Simulation summary

According to PBEsol, W3Sn [Pm-3n] has a DOS within ~0.2 eV of EF of 0.486 states/eV per atom. At the r2SCAN+rVV10 level, orthorhombic Mg3SSe2 [Immm] (+1% (001) biaxial strain) shows a volume per atom of 20 Å³ per atom. According to PBEsol, MgCd3F8 [Immm] has a ⟨ε∞⟩ of 2.495 and a directionally averaged long-wavelength refractive index of 1.579. According to r2SCAN, HfPdCoSi2 [I-4m2] has a calculated energy band gap of 0.0 eV. At the r2SCAN level, rhombohedral ZnRhF6 [R-3] shows a lowest optical-branch frequency at the BZ center (negative for an imaginary mode) of 137.1 cm⁻¹. According to r2SCAN, tetragonal Ca4Mg [I4/m] (remark: without LO-TO splitting) has a top zone-centre optical mode of 184 cm⁻¹. According to r2SCAN, monoclinic NaPbH [P21/m] has an E_form of -0.1 eV/atom. At the r2SCANh level, orthorhombic InBAl3Sb5 [Imm2] shows a calculated smallest direct gap of 0.629 eV. At the r2SCAN level, tetragonal TaHfMoRh [P4mm] (in the unit cell of TaNbMoRh) shows an average nearest-neighbor distance of 2.743 angstrom and a mean distance between the hafnium site and the 14 closest atoms of 2.964 angstrom. At the MACE-MPA-0+D3(BJ) (machine-learned potential) level, orthorhombic In2Al2NP3 [Amm2] (-4.5% (001) biaxial strain) (remark: without LO-TO splitting) shows a top zone-centre optical mode of 609 cm⁻¹. At the BEEF-vdW level, Pt2ZrTiS4Se4 [C2/m] shows an E_form of -0.8 eV/atom. According to HSE06+D3, orthorhombic Cl3F [Cmc21] (under 6 GPa) (remark: without LO-TO splitting) has a top zone-centre optical mode of 616 cm⁻¹. According to PBEsol, trigonal GaGeO3 [P-31m] (-3.6% [11-20] uniaxial strain) has a volume per atom of 12 Å³ per atom. According to HISS, triclinic LiSrCuClF5 [P1] has a net magnetization of 0.2 μB/atom. At the HSE06 level, orthorhombic TiZr2N [Immm] shows an E_form of -1.0 eV/atom. According to SG4, monoclinic Ta5W3N8 [C2/m] has an E_form of -0.8 eV/atom.